Calculated properties

When gadolinium bismuth telluride (GdBiTe3) (R3m, no. 160) is calculated with Boltzmann equation in r2SCAN+rVV10, the off-diagonal share of the lattice thermal conductivity at 300 K from r2SCAN Boltzmann transport is 2.22 % and the mean fractional phonon linewidth ⟨Γ/ω⟩ at T = 300 K from vdW-corrected r²SCAN is 1.6 %. We ran Boltzmann equation in r2SCAN+rVV10 on ordered GaAs0.75P0.25 (P-43m, no. 215) and found that its off-diagonal share of the lattice thermal conductivity at 300 K from r2SCAN Boltzmann transport is 1.00 %, its κph anisotropy ratio (max/min, 300 K, r2SCAN-BTE) is 1.00, its lattice thermal conductivity along the least conductive direction at 300 K (BTE, r2SCAN) is 39.43 W/(m K), its mean relative phonon linewidth at 300 K (BTE, r2SCAN) is 0.60 % and its mean phonon thermal conductivity κph at 300 K calculated using r2SCAN with van der Waals corrections is 39.43 W/(m K).